In experiments on FeBaO3 (Pm-3m), the Curie temperature is 111 K (cubic perovskite, field-induced ferromagnet, helical spin arrangement).
Task: estimate the DFT-r2SCAN result for cubic FeBaO$_3$ (Pm-3m).
Answer: Curie temp. 378 K, magnetic ordering temperature in the mean-field approximation 697 K, paramagnetic Curie temperature θ$_p$ 697 K and bandwidth of the spin-wave dispersion 211 meV